Crystal, System, Functional, Remark, Work function with the adsorbate [eV]
"bare, distorted (100) surface of cubic TaN", "intact adsorbed SiH2Cl2, surface concentration Γ = 0.65 nm⁻²", r²SCAN on r²SCAN+rVV10 geometries, "the thin slab distorts; the surface is metastable, as it has a lower form; at best metastable, as a reacted form is lower", 3.51
pristine C54 TiSi2(001), "reacted TiCp(NMe2)3 (split into C6H18N3Ti (on Si and Ti) and C5H5 (on Ti)), surface concentration Γ = 0.64 nm⁻²", r²SCAN on r²SCAN+rVV10 geometries, "the thin slab distorts; the surface is metastable, as it has a lower form; other products may be lower", 3.19
pristine (010) facet of Pnma NiSi (smallest lattice constant b), "intact adsorbed WCl5, surface concentration Γ = 0.89 nm⁻²", r²SCAN on r²SCAN+rVV10 geometries, "the thin slab distorts; the surface is metastable, as it has a lower form; at best metastable, as a reacted form is lower", 5.43
pristine copper (111) substrate, "adsorbed product of the step Pt(MeCp)Me3 → Pt(MeCp)Me2* + Me*, surface concentration Γ = 1.14 nm⁻²", r²SCAN on r²SCAN+rVV10 geometries, the product may have lower forms, 3.42